We ran SevenNet-0+D3(BJ) (machine-learned potential) on ordered Sr0.5Ca0.5O2 (space group No. 12) and found that its shear modulus (Hill average) is 31.40 GPa, its Young's modulus (Hill average) is 83.69 GPa, its Poisson's ratio (Hill average) is 0.333, its longitudinal speed of sound in a polycrystal is 5.736 km/s, its transverse speed of sound in a polycrystal is 2.872 km/s and its elastic Debye temperature is 398.6 K.
When Fe4Pd2Pt3 (space group Fmm2) is calculated with EAM (force field), the shear modulus (Hill average) is 61.08 GPa, the Young's modulus (Hill average) is 167.1 GPa, the highest zone-centre vibration of the computed cell is 271.7 cm⁻¹, the Poisson's ratio (Hill average) is 0.368, the longitudinal speed of sound in a polycrystal is 4.504 km/s and the transverse speed of sound in a polycrystal is 2.058 km/s.
When ScInSi2O7 (space group No. 74) is calculated with SevenNet-0 (machine-learned potential), the shear modulus (Hill average) is 109.3 GPa, the Young's modulus (Hill average) is 284.8 GPa, the highest zone-centre vibration of the computed cell is 839.5 cm⁻¹, the Poisson's ratio (Hill average) is 0.302, the longitudinal speed of sound in a polycrystal is 8.682 km/s and the transverse speed of sound in a polycrystal is 4.620 km/s.
When LaPrAg2O5 (space group No. 8) is calculated with SevenNet-0 (machine-learned potential), the shear modulus (Hill average) is 30.78 GPa, the Young's modulus (Hill average) is 81.71 GPa, the highest zone-centre vibration of the computed cell is 470.6 cm⁻¹, the Poisson's ratio (Hill average) is 0.327, the longitudinal speed of sound in a polycrystal is 4.186 km/s and the transverse speed of sound in a polycrystal is 2.121 km/s.
We ran SevenNet-l3i5 (machine-learned potential) on MgRuRhSi (space group No. 216) and found that its shear modulus (Hill average) is 49.45 GPa, its Young's modulus (Hill average) is 136.4 GPa, its elastic constant C11 is 268.0 GPa, its elastic constant C12 is 148.3 GPa, its elastic constant C44 is 43.52 GPa and its Poisson's ratio (Hill average) is 0.379.
We ran SevenNet-0 (machine-learned potential) on Zr5NbFe3Zn3 (space group No. 35) and found that its shear modulus (Hill average) is 23.80 GPa, its Young's modulus (Hill average) is 67.62 GPa, its highest zone-centre vibration of the computed cell is 212.4 cm⁻¹, its Poisson's ratio (Hill average) is 0.421, its longitudinal speed of sound in a polycrystal is 4.821 km/s and its transverse speed of sound in a polycrystal is 1.783 km/s.
When Pb3Zn2S5 (space group No. 12) is calculated with MACE-MPA-0 (machine-learned potential), the shear modulus (Hill average) is 14.15 GPa, the Young's modulus (Hill average) is 36.63 GPa, the Poisson's ratio (Hill average) is 0.294, the longitudinal speed of sound in a polycrystal is 2.874 km/s, the transverse speed of sound in a polycrystal is 1.553 km/s and the elastic Debye temperature is 174.6 K.
When Bi3CuGeSe7 (space group No. 173) is calculated with MACE-MPA-0 (machine-learned potential), the shear modulus (Hill average) is 10.76 GPa, the Young's modulus (Hill average) is 27.56 GPa, the elastic constant C11 is 38.16 GPa, the elastic constant C12 is 17.51 GPa, the elastic constant C13 is 12.25 GPa and the elastic constant C33 is 30.97 GPa.
We ran HSE06 on Fr3Y2LuS6 (space group No. 12) and found that its shear modulus (Hill average) is 26.96 GPa, its Young's modulus (Hill average) is 67.18 GPa, its energy of mixing from FrLuS2 and FrYS2 in the R-3m structure is 0.551 meV/atom, its Poisson's ratio (Hill average) is 0.246, its longitudinal speed of sound in a polycrystal is 3.746 km/s and its transverse speed of sound in a polycrystal is 2.174 km/s.
When ordered In0.5Ga0.5As0.625Sb0.375 (space group No. 38) is calculated with PBEsol, the shear modulus (Hill average) is 28.15 GPa, the Young's modulus (Hill average) is 72.08 GPa, the Poisson's ratio (Hill average) is 0.280 and the Vickers hardness (empirical estimate) is 4.251 GPa.
When Sc6Sb3AsSe2 (space group No. 12) is calculated with PET-OMat-S (machine-learned potential), the shear modulus (Hill average) is 40.42 GPa, the Young's modulus (Hill average) is 102.3 GPa, the Poisson's ratio (Hill average) is 0.266, the longitudinal speed of sound in a polycrystal is 4.923 km/s, the transverse speed of sound in a polycrystal is 2.782 km/s and the elastic Debye temperature is 323.9 K.
We ran MACE-MPA-0 (machine-learned potential) on Ir4SnPb3 (space group No. 44) and found that its shear modulus (Hill average) is 51.61 GPa, its Young's modulus (Hill average) is 138.3 GPa, its highest zone-centre vibration of the computed cell is 164.4 cm⁻¹, its energy of mixing from IrSn and IrPb in the P63/mmc structure is 4.155 meV/atom, its Poisson's ratio (Hill average) is 0.340 and its longitudinal speed of sound in a polycrystal is 3.801 km/s.